Simulation summary

r2SCAN+D3(BJ) run on HfZr₂Se₃Te₃ (P3m1, no. 156), neutral missing zirconium atom (next to 3 Se and 3 Te), calculated in a cell of 36 atoms finished: density of electronic states g(E) within roughly 0.4 eV on either side of the Fermi level = 0.215 states/eV per atom
r2SCAN meta-GGA run on CaCu₄Si₃ (P4/mmm, no. 123), neutral missing silicon atom (5-fold site), calculated in a cell of 32 atoms finished: density of electronic states g(E) within roughly 0.4 eV on either side of the Fermi level = 0.334 states/eV per atom
EV93 run on AgAl (P3̄, no. 147), neutral missing aluminum atom, calculated in a cell of 36 atoms finished: density of electronic states g(E) within roughly 0.4 eV on either side of the Fermi level = 0.262 states/eV per atom
r2SCAN meta-GGA run on Y₆In₂NO (Fm3̄m, no. 225), neutral missing indium atom, calculated in a cell of 40 atoms finished: density of electronic states g(E) within roughly 0.4 eV on either side of the Fermi level = 0.576 states/eV per atom
r2SCAN+D3(BJ)-ATM run on SrLaPt2P2 (P63/mmc) finished: density of electronic states g(E) within roughly 0.4 eV on either side of the Fermi level = 0.296 states/eV per atom
AM05 run on Ba3ScPb2O9 (P-3m1) finished: density of electronic states g(E) within roughly 0.4 eV on either side of the Fermi level = 0.681 states/eV per atom
HSE06 hybrid DFT run on CoPdNi₂Te₆ (R3, no. 146) finished: density of electronic states g(E) within roughly 0.4 eV on either side of the Fermi level = 0.428 states/eV per atom
HSE06 hybrid DFT run on BaLaTe₂ (P4/mmm, no. 123), neutral barium-on-lanthanum antisite defect, calculated in a cell of 32 atoms finished: density of electronic states g(E) within roughly 0.4 eV on either side of the Fermi level = 0.364 states/eV per atom
r2SCAN+D3(BJ)-ATM run on Si8C7Ge (Pmm2) finished: density of electronic states g(E) within roughly 0.4 eV on either side of the Fermi level = 0.062 states/eV per atom
HSE06 hybrid DFT run on Cu₅Al (P3m1, no. 156) finished: density of electronic states g(E) within roughly 0.4 eV on either side of the Fermi level = 0.223 states/eV per atom
HSE06 hybrid DFT run on La3CoBi (R-3m), In substituting for Bi, 1 in 7 finished: density of electronic states g(E) within roughly 0.4 eV on either side of the Fermi level = 0.701 states/eV per atom
MS1 run on C15 TaV₂ (Fd3̄m, no. 227), tantalum-site bismuth, 25% Bi substitution finished: density of electronic states g(E) within roughly 0.4 eV on either side of the Fermi level = 1.030 states/eV per atom